Computed values

V₂MnSe₄ [C2/m], at T = 300 K / r2SCAN / lattice contribution to the thermal conductivity: 4.3 W/mK / kL (no isotope scattering): 4.4 W/mK / lattice thermal conductivity including grain-boundary scattering (100 nm grains): 3.2 W/mK / thermal diffusivity due to phonons: 2.2 mm²/s / isochoric volumetric heat capacity: 1.94 MJ/(m³ K) / heat-capacity-weighted anharmonic linewidth-to-frequency ratio in percent: 1.3
RuLiF₆ [R3̄], at T = 300 K / r2SCAN / phononic part of the thermal conductivity for heat flow along the crystallographic a axis: 1.7 W/mK / lattice thermal conductivity along [010]: 1.7 W/mK / c-axis phonon thermal conductivity kph: 1.9 W/mK
CdCu₂GeTe₃Se [Cm], at T = 300 K / r2SCAN+rVV10 / lattice contribution to the thermal conductivity: 4.2 W/mK / kL (no isotope scattering): 4.2 W/mK / lattice thermal conductivity including grain-boundary scattering (100 nm grains): 2.1 W/mK / thermal diffusivity due to phonons: 2.8 mm²/s / isochoric volumetric heat capacity: 1.49 MJ/(m³ K) / heat-capacity-weighted anharmonic linewidth-to-frequency ratio in percent: 2.2
Al₂Ba₃P₄ [C2/c], at T = 300 K / r2SCAN+rVV10 / phononic part of the thermal conductivity for heat flow along the crystallographic a axis: 2.2 W/mK / lattice thermal conductivity along [010]: 2.1 W/mK / c-axis phonon thermal conductivity kph: 1.9 W/mK
La₂NSeF [C2/m], at T = 300 K / r2SCAN / lattice contribution to the thermal conductivity: 3.5 W/mK / kL (no isotope scattering): 3.5 W/mK / lattice thermal conductivity including grain-boundary scattering (100 nm grains): 2.6 W/mK / thermal diffusivity due to phonons: 2.1 mm²/s / isochoric volumetric heat capacity: 1.69 MJ/(m³ K) / heat-capacity-weighted anharmonic linewidth-to-frequency ratio in percent: 2.0
GdTlSe₂ [R3̄m], at T = 300 K / r2SCAN+rVV10 / lattice contribution to the thermal conductivity: 1.6 W/mK / kL (no isotope scattering): 1.6 W/mK / lattice thermal conductivity including grain-boundary scattering (100 nm grains): 1.2 W/mK / thermal diffusivity due to phonons: 1.1 mm²/s / isochoric volumetric heat capacity: 1.39 MJ/(m³ K) / heat-capacity-weighted anharmonic linewidth-to-frequency ratio in percent: 2.3; vs measured: thermal conductivity 1.3 W/(m K) (lattice part)
Mo₂InBi₃O₁₂ [C2/c], at T = 600 K / r2SCAN / phononic part of the thermal conductivity for heat flow along the crystallographic a axis: 1.1 W/mK / lattice thermal conductivity along [010]: 0.86 W/mK / c-axis phonon thermal conductivity kph: 1.3 W/mK
ScCoTe [F4̄3m], at T = 600 K / r2SCAN / lattice contribution to the thermal conductivity: 7.2 W/mK / kL (no isotope scattering): 7.3 W/mK / lattice thermal conductivity including grain-boundary scattering (100 nm grains): 5.5 W/mK / thermal diffusivity due to phonons: 3.2 mm²/s / isochoric volumetric heat capacity: 2.24 MJ/(m³ K) / heat-capacity-weighted anharmonic linewidth-to-frequency ratio in percent: 1.0
Ag₂As₂Se₅ [C2/m], at T = 300 K / r2SCAN+rVV10 (remark: metallic, and in good metals electrons carry most of the heat; the lattice part leaves out scattering by electrons, so may be too high) / lattice contribution to the thermal conductivity: 0.93 W/mK / kL (no isotope scattering): 0.94 W/mK / lattice thermal conductivity including grain-boundary scattering (100 nm grains): 0.80 W/mK / thermal diffusivity due to phonons: 0.60 mm²/s / isochoric volumetric heat capacity: 1.56 MJ/(m³ K) / heat-capacity-weighted anharmonic linewidth-to-frequency ratio in percent: 5.7
YbBi2O4I [P4/mmm], at 600 K / r2SCAN / phononic part of the thermal conductivity for heat flow along the crystallographic a axis: 3.9 W/mK / lattice thermal conductivity along [010]: 3.9 W/mK / c-axis phonon thermal conductivity kph: 0.82 W/mK
Ti₄CaO₉ [P4/n], at T = 300 K / r2SCAN / phononic part of the thermal conductivity for heat flow along the crystallographic a axis: 6.2 W/mK / lattice thermal conductivity along [010]: 6.2 W/mK / c-axis phonon thermal conductivity kph: 4.1 W/mK
Cs2AgAuCl6 [I4/mmm], at 300 K / r2SCAN+rVV10 / phononic part of the thermal conductivity for heat flow along the crystallographic a axis: 0.56 W/mK / lattice thermal conductivity along [010]: 0.56 W/mK / c-axis phonon thermal conductivity kph: 0.44 W/mK
TaLi₃O₄ [C2/m], at T = 300 K / r2SCAN / lattice contribution to the thermal conductivity: 6.1 W/mK / kL (no isotope scattering): 6.2 W/mK / lattice thermal conductivity including grain-boundary scattering (100 nm grains): 5.1 W/mK / thermal diffusivity due to phonons: 1.8 mm²/s / isochoric volumetric heat capacity: 3.34 MJ/(m³ K) / heat-capacity-weighted anharmonic linewidth-to-frequency ratio in percent: 7.2
α-MoHg₂O₄ [C2/c], at T = 300 K / r2SCAN+rVV10 / lattice contribution to the thermal conductivity: 2.3 W/mK / kL (no isotope scattering): 2.3 W/mK / lattice thermal conductivity including grain-boundary scattering (100 nm grains): 1.7 W/mK / thermal diffusivity due to phonons: 1.1 mm²/s / isochoric volumetric heat capacity: 2.09 MJ/(m³ K) / heat-capacity-weighted anharmonic linewidth-to-frequency ratio in percent: 3.2
Y2NiMnO6 [P21/c], at 300 K / r2SCAN+U / phononic part of the thermal conductivity for heat flow along the crystallographic a axis: 7.3 W/mK / lattice thermal conductivity along [010]: 7.2 W/mK / c-axis phonon thermal conductivity kph: 7.6 W/mK
NbAgS₃ [Cmcm], at T = 300 K / r2SCAN / phononic part of the thermal conductivity for heat flow along the crystallographic a axis: 6.3 W/mK / lattice thermal conductivity along [010]: 1.5 W/mK / c-axis phonon thermal conductivity kph: 6.7 W/mK
TiMn₃Ba₄O₁₂ [R3̄m], at T = 300 K / r2SCAN+U / lattice contribution to the thermal conductivity: 5.2 W/mK / kL (no isotope scattering): 5.2 W/mK / lattice thermal conductivity including grain-boundary scattering (100 nm grains): 3.6 W/mK / thermal diffusivity due to phonons: 2.0 mm²/s / isochoric volumetric heat capacity: 2.54 MJ/(m³ K) / heat-capacity-weighted anharmonic linewidth-to-frequency ratio in percent: 1.9
TaTe4 [P4/ncc], at 600 K / r2SCAN+rVV10 (remark: metallic, and in good metals electrons carry most of the heat; the lattice part leaves out scattering by electrons, so may be too high) / lattice contribution to the thermal conductivity: 1.9 W/mK / kL (no isotope scattering): 1.9 W/mK / lattice thermal conductivity including grain-boundary scattering (100 nm grains): 1.3 W/mK / thermal diffusivity due to phonons: 1.4 mm²/s / isochoric volumetric heat capacity: 1.39 MJ/(m³ K) / heat-capacity-weighted anharmonic linewidth-to-frequency ratio in percent: 2.0
W₂SeS₃ [Pm], at T = 600 K / r2SCAN+rVV10 / lattice contribution to the thermal conductivity: 29 W/mK / kL (no isotope scattering): 29 W/mK / lattice thermal conductivity including grain-boundary scattering (100 nm grains): 14 W/mK / thermal diffusivity due to phonons: 13 mm²/s / isochoric volumetric heat capacity: 2.13 MJ/(m³ K) / heat-capacity-weighted anharmonic linewidth-to-frequency ratio in percent: 0.41
RhCu₂F₆ [Pnnm], at T = 300 K / r2SCAN / phononic part of the thermal conductivity for heat flow along the crystallographic a axis: 1.5 W/mK / lattice thermal conductivity along [010]: 2.4 W/mK / c-axis phonon thermal conductivity kph: 3.0 W/mK
HgCdSe2 [Pmn21], at 300 K / r2SCAN+rVV10 / phononic part of the thermal conductivity for heat flow along the crystallographic a axis: 0.67 W/mK / lattice thermal conductivity along [010]: 0.48 W/mK / c-axis phonon thermal conductivity kph: 0.57 W/mK
CsNbO3 [P21/c], at 300 K / r2SCAN / phononic part of the thermal conductivity for heat flow along the crystallographic a axis: 1.4 W/mK / lattice thermal conductivity along [010]: 0.56 W/mK / c-axis phonon thermal conductivity kph: 0.52 W/mK
InPt₂Ti₂Sb [I4̄2d], at T = 300 K / r2SCAN / lattice contribution to the thermal conductivity: 14 W/mK / kL (no isotope scattering): 14 W/mK / lattice thermal conductivity including grain-boundary scattering (100 nm grains): 6.2 W/mK / thermal diffusivity due to phonons: 6.9 mm²/s / isochoric volumetric heat capacity: 1.97 MJ/(m³ K) / heat-capacity-weighted anharmonic linewidth-to-frequency ratio in percent: 0.59
thortveitite (Sc₂Si₂O₇) [C2/m], at T = 600 K / r2SCAN / phononic part of the thermal conductivity for heat flow along the crystallographic a axis: 5.0 W/mK / lattice thermal conductivity along [010]: 4.5 W/mK / c-axis phonon thermal conductivity kph: 5.1 W/mK
Ca2Sc2Si2O [I4/mmm], at 600 K / r2SCAN (remark: metallic, and in good metals electrons carry most of the heat; the lattice part leaves out scattering by electrons, so may be too high) / phononic part of the thermal conductivity for heat flow along the crystallographic a axis: 4.9 W/mK / lattice thermal conductivity along [010]: 4.9 W/mK / c-axis phonon thermal conductivity kph: 2.0 W/mK
SbTe [P3̄m1], at T = 300 K / r2SCAN+rVV10 (remark: metallic, and in good metals electrons carry most of the heat; the lattice part leaves out scattering by electrons, so may be too high) / phononic part of the thermal conductivity for heat flow along the crystallographic a axis: 1.9 W/mK / lattice thermal conductivity along [010]: 1.9 W/mK
IrInScO₆ [P3̄1c], at T = 600 K / r2SCAN / lattice contribution to the thermal conductivity: 4.6 W/mK / kL (no isotope scattering): 4.6 W/mK / lattice thermal conductivity including grain-boundary scattering (100 nm grains): 3.3 W/mK / thermal diffusivity due to phonons: 1.4 mm²/s / isochoric volumetric heat capacity: 3.23 MJ/(m³ K) / heat-capacity-weighted anharmonic linewidth-to-frequency ratio in percent: 3.1
K₄GeO₄ [P1̄], at T = 300 K / r2SCAN / lattice contribution to the thermal conductivity: 1.1 W/mK / kL (no isotope scattering): 1.1 W/mK / lattice thermal conductivity including grain-boundary scattering (100 nm grains): 1.0 W/mK / thermal diffusivity due to phonons: 0.58 mm²/s / isochoric volumetric heat capacity: 1.93 MJ/(m³ K) / heat-capacity-weighted anharmonic linewidth-to-frequency ratio in percent: 5.8
Sc₂S₃ [C2/c], at T = 600 K / r2SCAN / lattice contribution to the thermal conductivity: 2.6 W/mK / kL (no isotope scattering): 2.6 W/mK / lattice thermal conductivity including grain-boundary scattering (100 nm grains): 2.0 W/mK / thermal diffusivity due to phonons: 1.4 mm²/s / isochoric volumetric heat capacity: 1.89 MJ/(m³ K) / heat-capacity-weighted anharmonic linewidth-to-frequency ratio in percent: 3.8
GaCa₃N₃ [Cmcm], at T = 600 K / r2SCAN / phononic part of the thermal conductivity for heat flow along the crystallographic a axis: 2.7 W/mK / lattice thermal conductivity along [010]: 2.7 W/mK / c-axis phonon thermal conductivity kph: 3.1 W/mK
CaWO4 [P2/c], at 300 K / r2SCAN / lattice contribution to the thermal conductivity: 3.1 W/mK / kL (no isotope scattering): 3.1 W/mK / lattice thermal conductivity including grain-boundary scattering (100 nm grains): 2.7 W/mK / thermal diffusivity due to phonons: 1.3 mm²/s / isochoric volumetric heat capacity: 2.43 MJ/(m³ K) / heat-capacity-weighted anharmonic linewidth-to-frequency ratio in percent: 3.2; vs measured: CaWO4 (I41/a): thermal conductivity 4.6 W/(m K) (single crystal)
InBiSr₂O₆ [P2₁/c], at T = 300 K / r2SCAN / phononic part of the thermal conductivity for heat flow along the crystallographic a axis: 3.4 W/mK / lattice thermal conductivity along [010]: 3.3 W/mK / c-axis phonon thermal conductivity kph: 3.6 W/mK